Calculated properties

[r²SCAN] LiCaZnF6 in P312, on the lattice of LiSrZnF6 (remark: without LO-TO splitting): maximum zone-center phonon frequency (no LO-TO splitting) = 423 cm⁻¹
[r²SCAN] Rh5Sn in R32: 300 K lattice-scattering resistivity in the basal plane = 73.43 micro-ohm cm, phonon-limited resistivity along the c axis at 300 K = 72.51 micro-ohm cm, EPC constant λ = 0.621, 300 K electron mean free path = 1.730 nm